formula, case, theory, remark, highest filled level relative to the wurtzite film's (aligned at the anions) [eV], lowest empty level relative to the wurtzite film's (aligned at the anions) [eV]
"layered hexagonal phase of AlN containing magnesium at 8.33% and silicon at 8.33% of the cation sites, constrained to stay flat", "clamped to the wurtzite phase's (0001) plane at +1% biaxial strain, one quasi-random Al40Mg4Si4N48 cell", HSE06 on r2SCAN+rVV10 geometries, not checked against measurements, 1.08, 0.81